With r2SCAN with HSE06 band edges, we obtain for C on N's site in Y4N2S3 [Pnnm] a (3+/2+) level relative to the valence band maximum of 0.93 eV, a (3+/2+) level's depth below the conduction band minimum of 1.20 eV, a (2+/+) level relative to the valence band maximum of 1.23 eV, a (2+/+) level's depth below the conduction band minimum of 0.90 eV, a (+/-) level relative to the valence band maximum of 1.88 eV and a (+/-) level's depth below the conduction band minimum of 0.25 eV. Calculations on the point defect Seᵢ in rhombohedral BiInSe₃ [#160] (in the growth that favours it most) with r2SCAN+rVV10 with HSE06 band edges (remark: further charges may be stable) yield a formation energy (charge 0, Fermi level at VBM) of 1.64 eV and a formation energy (charge -2, Fermi level at VBM) of 4.02 eV.